{"compound": "δ-NW", "space_group": "P-6m2", "system": "biaxially strained by -0.8% in the (0001) plane", "method": "revPBE", "density of states within about 0.2 eV of the Fermi level [states/eV per atom]": 0.504, "mean Fermi velocity [10⁵ m/s]": 7.244}
{"compound": "tetragonal AsCu2Mn", "space_group": "I41/amd", "method": "DFT-PBE", "formation energy [eV/atom]": -0.06}
{"compound": "hexagonal CuPSr", "space_group": "P63/mmc", "method": "DFT-PBE", "density of states within about 0.2 eV of the Fermi level [states/eV per atom]": 0.106}
{"compound": "monoclinic ordered Sn0.75Ge0.25", "space_group": "C2/m", "system": "+0.75% [100] uniaxial strain", "method": "SevenNet-0 (machine-learned potential)", "remark": "doubtful: it relaxed to a cell whose proportions differ from the given one's by over 8%", "energy relative to the unstrained cell [meV/atom]": 0.407, "uniaxial stress, positive in tension [GPa]": 0.666}
{"compound": "TiZrO4", "space_group": "R-3m", "system": "at 5 GPa", "experimental value": "TiZrO4 (orthorhombic, Pbcn) at ambient pressure: density 5.15 g/cm³ (theoretical density from unit cell)", "method": "DFT-r2SCAN", "lattice constant a [Å]": 3.510, "lattice constant c [Å]": 33.57, "density [g/cm³]": 5.649, "mean distance to the nearest neighbour [Å]": 2.069, "shortest distance from O to its first shell of neighbours [Å]": 1.959, "longest distance from O to its first shell of neighbours [Å]": 2.534}
{"compound": "orthorhombic O4RuSr2", "space_group": "Fmmm", "experimental value": "O4RuSr2 (K2NiF4 type, I4/mmm): density 5.911 g/cm³", "method": "DFT-r2SCAN", "density [g/cm³]": 5.926, "mean distance to the nearest neighbour [Å]": 2.119, "lattice constant a [Å]": 5.453, "lattice constant b [Å]": 5.454, "lattice constant c [Å]": 12.82, "mean distance from the Ru site to its 6 nearest neighbours [Å]": 1.979}
{"compound": "NiIn2O4", "space_group": "I4/mmm", "method": "DFT-r2SCAN", "calculated band gap [eV]": 0.00}
{"compound": "triclinic Al2N4NbO2Ta", "space_group": "P1", "system": "biaxially strained by +1% in the (001) plane", "method": "HSE06@PBE", "calculated smallest direct gap [eV]": 4.336}
{"compound": "Na3SbO4", "space_group": "P-43n", "system": "-2% biaxial strain in the (111) plane", "method": "DFT-r2SCAN", "mean electron effective mass [m_e]": 0.43}
{"compound": "monoclinic Nb2O10TaV", "space_group": "Pm", "system": "-2% [010] uniaxial strain", "method": "DFT-r2SCAN", "lattice constant a [Å]": 3.958, "lattice constant b [Å]": 3.695, "lattice constant c [Å]": 12.81, "density [g/cm³]": 5.122, "mean distance to the nearest neighbour [Å]": 1.817, "shortest distance from V to its first shell of neighbours [Å]": 1.601}
{"compound": "rhombohedral BiCsF6", "space_group": "R-3", "system": "strained +1.8% in shear between [1-100] and [0001]", "method": "DFT-PBE", "energy relative to the unstrained cell [meV/atom]": 0.067, "shear stress [GPa]": 0.056}
{"compound": "1T-CrS2", "method": "rVV10", "net magnetic moment [μB/atom]": 0.69}
{"compound": "rhombohedral CSiTaZr", "space_group": "R3m", "method": "MACE-MPA-0 (machine-learned potential)", "volume [Å³/atom]": 15.0}
{"compound": "HfSSe", "system": "2D sheet, isotropic in-plane strain of +2%", "method": "DFT-r2SCAN", "remark": "doubtful", "electron affinity [eV]": 4.91}
{"compound": "tetragonal Cs4CuF8Mn", "space_group": "I4/mcm", "method": "DFT-r2SCAN", "largest spin moment on one atom [μB]": 4.620}
{"compound": "monoclinic PtSi8Ti6Zr", "space_group": "Pm", "system": "under 7.5 GPa", "method": "DFT-PBEsol", "density of states within about 0.4 eV of the Fermi level [states/eV per atom]": 0.487}